Relaxed structures from a DFT study of the aqueous half-reaction [TiF(OH)4(H2O)]⁻ + e⁻ ⇌ [TiF(OH)4]²⁻ + H2O

They can include metastable forms and fragments. Learned potentials proposed many of the starting structures.

A dissolved species (1 F, 4 H, 4 O and 1 Ti atoms, charge -2, doublet), relaxed in B3LYP-D4 in a continuum of water:
10
pbc="F F F"
Ti -0.155 0.441 -0.114
F -0.758 2.308 -0.631
O 0.417 -1.42 0.509
O -0.9 0.742 1.711
O -1.371 -0.266 -1.487
O 1.699 1.027 -0.422
H 2.369 0.363 -0.208
H -1.43 -1.231 -1.516
H 0.902 -1.947 -0.141
H -0.771 -0.017 2.3

A dissolved species (1 F, 4 H, 4 O and 1 Ti atoms, charge -2, doublet), relaxed in B3LYP-D4 in a continuum of water:
10
pbc="F F F"
Ti 0.039 0.007 -0.035
F -1.611 1.116 0.409
O 1.669 -1.076 -0.596
O -0.967 -1.63 0.408
O 1.091 1.061 1.242
O -0.1 0.655 -1.914
H -0.849 1.26 -2.022
H -1.863 -1.438 0.719
H 2.028 -1.677 0.073
H 0.564 1.722 1.715

A dissolved species (1 F, 4 H, 4 O and 1 Ti atoms, charge -2, doublet), relaxed in B3LYP-D4 in a continuum of water:
10
pbc="F F F"
Ti 0.008 0.08 0.169
F 0.755 -0.559 1.95
O -1.785 0.097 0.957
O -0.651 0.729 -1.65
O 0.646 -1.609 -0.675
O 1.293 1.576 0.234
H -2.504 0.286 0.338
H 1.826 1.558 1.043
H 1.043 -2.207 -0.025
H -0.63 0.05 -2.34

A dissolved species (1 F, 4 H, 4 O and 1 Ti atoms, charge -2, doublet), relaxed in B3LYP-D4 in a continuum of water:
10
pbc="F F F"
Ti -0.209 0.167 -0.171
F -1.453 1.178 -1.197
O -0.441 1.336 1.51
O -0.799 -1.4 0.892
O 0.201 -1.142 -1.707
O 1.714 0.654 -0.137
H -1.161 1.066 2.098
H -0.7 -2.227 0.398
H 0.919 -0.866 -2.294
H 1.928 1.234 0.609

A dissolved species with 12 outer waters (1 F, 28 H, 16 O and 1 Ti atoms, charge -2, doublet), relaxed in B3LYP-D4 in a continuum of water:
46
pbc="F F F"
Ti 1.735 -1.357 2.661
F 1.157 -0.713 4.534
O 0.093 -2.345 2.476
O 2.494 -1.928 0.848
O 3.34 -2.187 3.482
O 1.917 0.559 2.164
H -0.155 -2.67 1.587
H 1.702 1.163 2.89
H 3.352 -2.121 4.449
H 2.002 -1.547 0.101
O -4.645 1.995 -2.273
H -4.072 2.786 -2.393
H -5.25 2.23 -1.553
O -0.614 -3.078 -0.231
H -1.575 -2.91 -0.355
H -0.174 -2.273 -0.592
O 0.637 -0.744 -1.13
H 0.191 -0.057 -0.582
H 0.309 -0.544 -2.03
O 4.964 -1.31 0.359
H 3.999 -1.597 0.537
H 5.147 -1.589 -0.55
O -2.878 0.003 -1.582
H -2.218 0.026 -2.311
H -3.555 0.682 -1.82
O -0.95 1.259 0.026
H -0.698 1.922 -0.651
H -1.724 0.816 -0.389
O -0.478 2.824 -2.29
H 0.272 3.408 -2.476
H -1.288 3.362 -2.459
O -3.333 -2.481 -0.592
H -3.74 -3.028 -1.28
H -3.243 -1.582 -0.999
O -0.747 0.312 -3.347
H -0.593 1.259 -3.112
H -0.736 0.267 -4.315
O 2.513 -1.563 6.569
H 2.131 -2.419 6.811
H 1.953 -1.241 5.808
O -2.881 4.125 -2.688
H -3.015 4.872 -2.081
H -2.992 4.504 -3.575
O 3.997 1.34 0.651
H 3.215 1.091 1.22
H 4.435 0.478 0.482

A dissolved species with 12 outer waters (1 F, 28 H, 16 O and 1 Ti atoms, charge -2, doublet), relaxed in B3LYP-D4 in a continuum of water:
46
pbc="F F F"
Ti -0.354 -0.348 0.938
F 0.578 -1.166 2.575
O -2.097 -0.678 1.745
O -1.186 0.444 -0.757
O 0.614 -1.67 -0.19
O 0.639 1.312 1.301
H -2.836 -0.287 1.241
H 1.177 1.276 2.106
H 1.062 -2.381 0.292
H -1.279 -0.259 -1.423
O 2.031 2.279 -0.725
H 1.318 2.423 -1.387
H 1.529 1.949 0.082
O 3.402 4.572 -0.158
H 2.875 3.756 -0.36
H 2.755 5.201 0.193
O -0.022 -0.081 4.946
H -1 -0.122 4.861
H 0.281 -0.469 4.092
O -3.714 0.931 -0.092
H -2.777 0.798 -0.425
H -4.273 0.451 -0.72
O 2.541 -0.346 -1.61
H 2.476 0.578 -1.277
H 1.867 -0.844 -1.076
O -2.756 -0.314 4.314
H -2.526 -0.471 3.354
H -3.114 -1.158 4.625
O 0.964 0.096 -3.808
H 0.496 0.895 -3.474
H 1.614 -0.097 -3.083
O 0.361 -3.775 2.717
H 0.519 -4.043 3.634
H 0.496 -2.792 2.707
O -2.38 -3.409 2.085
H -1.458 -3.645 2.325
H -2.334 -2.433 1.941
O -0.183 2.205 -2.394
H -0.635 1.586 -1.728
H -0.826 2.894 -2.615
O -0.647 -1.952 -2.574
H -0.15 -1.303 -3.114
H -0.156 -1.962 -1.711
O 2.274 0.657 -6.154
H 3.017 1.232 -5.918
H 1.819 0.473 -5.295
